Calculated properties

An O atom (bonded to 4 In; 3.12 Å from the defect) at interstitial H (charge -1; as H on metal; nearest metals Zn at 1.7 Å, In at 1.9 Å, Zn at 3.0 Å, Ga at 3.3 Å and Ga at 3.5 Å) in InGaZnO4 (amorphous, low density, 5.53 g/cm³) was studied in LAK on r2SCAN geometries (remark: such values missed their lab check; a learned potential made the glass; usually not the lowest form at this charge), where its oxygen-17 quadrupolar coupling C_Q equals 2.85 MHz.